Calculations on an O atom (bonded to 4 In; 3.34 Å from the defect) at an O vacancy (charge 0; the missing O was bonded to 3 In; nearest metals In at 1.6 Å, In at 1.9 Å, In at 2.3 Å, In at 3.3 Å and In at 3.5 Å) in amorphous InGaO_x (In/Ga = 2/1) with LAK on r2SCAN geometries (remark: such values missed their lab check; a learned potential made the glass) yield a ¹⁷O quadrupolar coupling constant C_Q of 2.39 MHz.
Calculations on an In atom (bonded to 5 O; 3.84 Å from the defect) at interstitial H (charge -1; as H on metal; nearest metals Zn at 1.7 Å, Zn at 1.9 Å, In at 2.3 Å, Ga at 2.4 Å and Zn at 3.1 Å) in amorphous phase of In-Ga-Zn-O with 5:1:3 cation stoichiometry with r2SCAN (remark: such values missed their lab check, which had only other elements; a learned potential made the glass; usually not the lowest form at this charge) yield a quadrupole coupling constant C_Q of ¹¹⁵In of 301 MHz and a η (EFG) of 0.59.
With r2SCAN, we obtain for a Zn atom (bonded to 4 O; 2.43 Å from the defect) at interstitial H (charge -1; as a hydroxyl; nearest metals Zn at 2.4 Å, In at 2.6 Å, In at 2.7 Å, In at 3.0 Å and In at 3.3 Å) in amorphous phase of In-Ga-Zn-O with 4:1:1 cation stoichiometry (remark: not checked against measurements; a learned potential made the glass; metals trap two of the electrons, and in HSE06 such forms are almost never as stable as charge +1; includes a lasting rearrangement of the glass; without the cell's charged background, about 0.2 eV higher per unit of positive charge; with the core hole its sign may differ) a Zn 1s BE shift (initial state only) vs. mean Zn BE of the defect-free film of 0.56 eV and a Zn 1s binding energy shift in the initial-state approximation, relative to the same atom without the defect of 0.59 eV.
Calculations on a Ga dangling bond (backed by three N) near the interface of SiO2 on the polar faces of GaN (0.7 Å into the GaN from interface 1, the Ga face, (0001), of GaN against SiO2, total charge 0, reaction: among the atoms of Ga-H + NH3, a step that breaks Ga-H and N-H and forms Ga-N and H-H) with HSE06 (remark: one path at one site in one model; a more direct path may be much lower; not checked against measurements) yield an energy of the transition state with respect to a lone neutral passivated site and a free NH$_3$ molecule of 0.29 eV.
With TASK on r2SCAN geometries, we obtain for diamond (Fd-3m) with Sn on 0.781% of the C sites (1.4×10²¹ cm⁻³) (periodic array of neutral dopants, at the undoped r2SCAN lattice, no spin-orbit coupling) (remark: not checked against measurements) a conduction-band velocity normalised to the undoped value, after correction for supercell folding, at the energy to which one electron per dopant would fill the band of 0.99, an unfolded conduction band (CB) weight at the Fermi level for an electron density equal to the dopant density of 84 %, a relative Sn weight in conduction-band states at the one-electron-per-dopant filling level of 1.0 % and a projected weight of the undoped conduction band on the atom to be replaced, at the level one electron per dopant would reach of 0.8 %.
Calculations on a C atom (in CH3; bonded to 3 H, and to 3 Ru of the surface; one of 3 alike) of the adsorbed product of the step AlMe2* → AlMe* + Me* (earlier: AlMe3 monomer dissociates at its bond to Me) on bare Ru(0001) (coverage 0.99 per nm²) with PBEsol ΔSCF on r2SCAN+rVV10 geometries (remark: not checked against measurements; one Me had left the Al atom beforehand, which the equation doesn't show; the product may have lower forms) yield a ΔBE(C 1s) vs. C bonded to 3 H and Al in AlMe3(g) (adsorbate-free surface work function added) of -0.02 eV.
Calculations on the band of the Si-O stretch of O bonded to Hf and Si (mixed with the motion of the slab's own bonds; the lower in wavenumber of 2 such; one mode per cell) at the reacting site before the step O-H* + (O)2Hf(C5H5)(NMe2)* → (O)3Hf(C5H5)* + HNMe2 (earlier: HfCp(NMe2)3 binds at O-H and loses NMe2 as HNMe2, then the grafted group loses NMe2 as HNMe2 to another O-H) on a-SiO$_2$ (4.1 OH/nm²) (cell area 1.5 nm²) with r2SCAN+rVV10 (remark: one small patch, and a learned potential made the glass) yield an average length of the stretching bonds of 1.612 Å, a Cartesian interatomic force constant along the bond of 25.6 eV/Å² and a participation of the named motion in the band of 46 %.
With RPBE//rev-vdW-DF2, we obtain for the elementary step Hf(NH$_3$)Cl$_4$* → HfCl$_4$* + NH$_3$* on HfN(100) with mixed Hf/N termination (remark: no saddle was found on the path) an activation energy along the proposed path, from the adsorbed reactant of 0.78 eV.
Calculations on the point defect $\mathrm{Mn_{Ga}}$ in luzonite Ga$_3$AlAs$_4$ (P$\bar{4}$3m) (ordered alloy) with r2SCAN yield a minimum Mn–As interatomic distance in charge state 0 of 2.46 Å, a Δr(Mn) from the lattice site, q = 0 of 0.01 Å, a minimum Mn–As interatomic distance in charge state -1 of 2.50 Å and a Δr(Mn) from the lattice site, q = -1 of 0.01 Å.
With rev-vdW-DF2, we obtain for the reaction CHCC* → CH* + C2* on Al-terminated D023-ZrAl3(110) (remark: this method missed its lab check) a barrier height from the adsorbed reactant to the transition state of 1.51 eV.
With r2SCAN, we obtain for a nearest-neighbor $\mathrm{La_{Hf}}$–$\mathrm{F_{O}}$ pair in Hf1 O4 Zr1 (Pc) (ferroelectric orthorhombic phase with alternating (001) planes of Hf and Zr, q = 0, at the O site neighboring 2 Hf at 2.04–2.13 Å and 1 Zr at 2.17 Å) a Hf Bader charge (one atom, 3.0 Å from the defect center) of 2.66 e, an O Bader charge (one atom, 3.2 Å from the defect center) of -1.35 e, a mean QTAIM charge q(O) of 3 atoms 3.3 Å from the centre of the defect of -1.33 e, a Zr Bader charge (one atom, 3.3 Å from the defect center) of 2.65 e, an O Bader charge (one atom, 3.4 Å from the defect center) of -1.32 e and an O Bader charge (one atom, 3.7 Å from the defect center) of -1.32 e.
With r2SCAN with HSE06 band edges, we obtain for the point defect $\mathrm{Cr_{Al}}$ in Al7 B1 N8 (Cm) (chemically ordered alloy, 4b site, 4 N neighbors, mean bond length 1.90 Å) (remark: this method missed its lab check) a highest thermodynamically stable charge state of 3 e and a q$_{min}$ (lowest stable charge state) of -2 e.
With r2SCAN with semicore states, we obtain for an In atom (bonded to 5 O at 2.04 to 2.32 Å) in amorphous InGaO_x (In/Ga = 1/1) (quenched structure 7, no defects) (remark: such values missed their lab check, which had only other elements; a learned potential made the glass) a quadrupole coupling constant C_Q of ¹¹⁵In of -435 MHz.
With HISS, we obtain for B on Si's site with added H near the interface of pseudomorphic Si0.75Ge0.25 on Si(001) (located in Si, interface 1 at a distance of 0.7 Å) (remark: one site in one model; not checked against measurements) a final-minus-initial energy of the passivation reaction, exchanging atoms with molecular H$_2$, at E$_F$ = E$_v$ + E$_g$/2 of Si$_{0.75}$Ge$_{0.25}$ of 0.56 eV.
Calculations on an O atom (bonded to 4 In; 2.59 Å from the defect) at an O vacancy holding two H (charge 0; as two H on metals; the missing O was bonded to 3 In and 1 Zn; nearest metals In at 2.1 Å, In at 2.1 Å, Zn at 2.3 Å, In at 2.5 Å and Zn at 2.9 Å) in amorphous phase of In-Ga-Zn-O with 3:1:1 cation stoichiometry with r2SCAN (remark: such values missed their lab check; a learned potential made the glass) yield a ¹⁷O quadrupolar coupling constant C_Q of 2.12 MHz and a η (EFG) of 0.57.
With LAK on r2SCAN geometries, we obtain for a Ga atom (bonded to 4 O at 1.80 to 1.90 Å) (the lower in coupling of 2 such) in amorphous Ga-Zn oxide (Ga:Zn = 1:1) (defect-free, quenched sample 4) (remark: such values missed their lab check; a learned potential made the glass) a NQCC C_Q for Ga-71 of -12.2 MHz.
With r2SCAN ΔSCF on r2SCAN+rVV10 geometries, we obtain for a surface Ta atom (bonded to 10 Ta, and to 2 Cl of the adsorbate; 0.1 Å above the adsorbate-free surface's top heavy atom; one of 2 alike) beside reacted MoCl5 (split into Mo (on Ta) and 5 × Cl (on Ta)) on clean Ta(110) (coverage = 0.81/nm2) (remark: its lab check passed, but had no case like this; other products may be lower) an E$_B$(Ta 4f7/2) (E$_F$ = 0, calibrated to one experimental line) of 22.24 eV, a Ta 4f7/2 core-level shift with respect to the substrate line of 0.68 eV, an initial-state contribution to the substrate-referenced tantalum 4f7/2 binding-energy shift of 0.77 eV and a final-state contribution to the Ta 4f7/2 core-level shift relative to the substrate peak of -0.09 eV.
Calculations on an O atom (bonded to 1 In and 3 Zn; 3.30 Å from the defect) at interstitial H (charge -1; as a hydroxyl; nearest metals In at 2.6 Å, Zn at 2.7 Å, In at 2.7 Å, Zn at 2.9 Å and Zn at 2.9 Å) in amorphous InZnO_x (In/Zn = 1/3) with r2SCAN (remark: not checked against measurements; a learned potential made the glass; it may ionize in a larger cell; metals trap two of the electrons, and in HSE06 such forms are almost never as stable as charge +1; includes a lasting rearrangement of the glass; without the cell's charged background, about 0.2 eV higher per unit of positive charge; with the core hole its sign may differ) yield an O 1s BE shift (initial state only) vs. mean O BE of the defect-free film of 0.00 eV and an O 1s binding energy shift in the initial-state approximation, relative to the same atom without the defect of -0.06 eV.
Calculations on monoclinic (P21/c) HfO2 with Ca on 3.12% of the cation sites and W on 3.12% of the cation sites (stress-free, one quasi-random Hf30CaWO64 cell) with HSE06 on r2SCAN+rVV10 geometries (remark: not checked against measurements) yield an energy referenced to the polar Pca21 structure of -61.9 meV per formula unit.
With HSE06, we obtain for a nearest-neighbor $\mathrm{Sn_{Ga}}$–$\mathrm{Li_{Ga}}$ pair in Ga1 N1 (spin-1/2 center with charge 0 and roughly C1 symmetry) a summed spin population Σρ(Ga) of -0.02 electrons, a summed spin population Σρ(Li) of 0.03 electrons, a summed spin population Σρ(N) of 0.99 electrons and a summed spin population Σρ(Sn) of 0.00 electrons.
Calculations on a Ga atom (neighbours O at 1.84, 1.86 and 1.89 Å; H at 1.59 Å; nearest metal Ga at 3.06 Å; 1.59 Å from the defect) at an O vacancy holding one H (charge -1; as H on metal; the missing O was bonded to 1 In and 3 Ga; nearest metals Ga at 1.8 Å, Ga at 2.0 Å, In at 2.5 Å, Ga at 2.5 Å and Ga at 3.1 Å) in amorphous In-Ga-Zn oxide (In:Ga:Zn = 1:4:1) with HSE06 on r2SCAN geometries (remark: such values missed their lab check; a learned potential made the glass; metals trap two of the electrons, and in HSE06 such forms are almost never as stable as charge +1; the sign means little, as η is near 1) yield a NQCC C_Q for Ga-71 of 8.9 MHz and a η (EFG) of 0.95.
With harmonic transition-state theory on RPBE//rev-vdW-DF2, we obtain for the reaction Si2Cl6* → 2 SiCl3* on Si-terminated PtSi(011) (axes b < a < c) precovered with 15.8 Si per nm² (surface cell area 1.58 nm²) (remark: the search may have missed a lower arrangement of the layer; DFT didn't follow the whole path; may be too fast, as any rise to the separated fragments isn't counted) a log10 of the reactive sticking probability at 300 °C of -20.8.
With r2SCAN, we obtain for Cu (fcc) sigma-3 (111)[1$\bar{1}$0] symmetric tilt grain boundary containing Na (one impurity atom per 0.66 nm²) (remark: only its sign was checked against measurements) a Rice-Wang embrittlement energy per solute atom, signed negative for embrittlers and positive for cohesion enhancers, solute not redistributed after cleavage of -1.99 eV and a ΔW$_{sep}$ per unit area, no solute redistribution after cleavage of -0.48 J m-2.
With RPBE, we obtain for a single W adatom at an A step (with a square microfacet) of Zr(0001) (remark: the same calculation in r2SCAN+rVV10 missed its lab check on metal adatoms; the adatom is metastable, as it's lower once it enters or rearranges the surface; the slab's magnetism may be an artefact) a ΔE$_{ads}$ at the bottom of the step, from the free atom (negative for exothermic adsorption) of -6.394 eV.